Calculated properties

When m-phase ZrO₂ (P21/c) with a silicon content of 6.25% of all cations (+2% biaxial strain relative to the polar phase's (001) plane, lowest-energy orientation for this phase, one Zr₃₀Si₂O₆₄ SQS cell) is calculated with r2SCAN+rVV10, the average Bader charge per Si atom is 3.29 e, the average Bader charge per Zr atom is 2.68 e and the average Bader charge per O atom is -1.36 e.